* W$_{2}$TaS$_{4}$Se$_{2}$, two-dimensional crystal: GGA-PBEsol (remark: doubtful) work function Φ 5.37 eV